Calculated properties

Within r²SCAN, tetragonal SrMnPF (space group P4/nmm) is found to have a largest atomic moment of 3.74 μB, a magnetisation of 0.00 T and a lead of parallel spins over the best other order of -568 meV per magnetic atom.